First-principles data

Crystal & Symmetry & Theory & Remark & Result \\
\hline
CdScS2 & R-3m, no. 166 & DFT-HSE06 & - & V/N 20.7 A^3/atom \\
NiPt2Cu2Ga & P2/m, no. 10 & optB86b-vdW & doubtful: it includes the strain energy of another functional's geometry & excess enthalpy over a mechanical mixture of Cmmm Ni3Cu2Ga and Cmmm Pt3Cu2Ga -18.51 meV/atom \\